1. (11$\bar{2}$0)-oriented SrCoNi$_2$ surface [#166], d$_{slab}$ = 8.0 Å: GGA-PBEsol theoretical band gap 0.0 eV
2. BaPb$_3$, slab cut parallel to the (0001) plane, ≈14-Å-thick layer: HISS theoretical band gap 0.0 eV
3. (11$\bar{2}$0)-oriented La$_6$NbO$_{12}$ surface [#148], d$_{slab}$ = 10.2 Å: HSE06 hybrid DFT theoretical band gap 0.0 eV
4. Mn2Fe3Co2 [C2/m], (110) surface, 7.6 Å film: GGA-PBEsol theoretical band gap 0.0 eV
5. (11$\bar{2}$0)-oriented YInSe$_2$ surface [#160], d$_{slab}$ = 4.0 Å: HISS theoretical band gap 3.1 eV
6. PdAu$_4$Ag$_4$ [#139]: vdW-DF-cx theoretical band gap 0.0 eV
7. (11$\bar{2}$0)-oriented CaHgBr$_2$ surface [#166], d$_{slab}$ = 18.7 Å: MS-PBEl (remark: doubtful: the cells may differ in a second way, such as a distortion that only some of them made, so their differences needn't come from the stated change) theoretical band gap 1.9 eV
8. Heusler YAu$_2$In: HSE06 hybrid DFT theoretical band gap 0.0 eV
9. (100)-oriented Sr$_3$BiS$_4$ surface [#139], d$_{slab}$ = 15.0 Å: HSE06 hybrid DFT theoretical band gap 0.0 eV
10. IrAu2Zn5 [I4/mmm]: r2SCAN meta-GGA theoretical band gap 0.0 eV
11. (11$\bar{2}$0)-oriented SnGeSeTe surface [#160], d$_{slab}$ = 4.2 Å: HSE06@PBE theoretical band gap 1.4 eV
12. Au$_2$Cu, slab cut parallel to the (001) plane, approximately 11 Å thick, with Pd on the outermost Au sites: HISS theoretical band gap 0.0 eV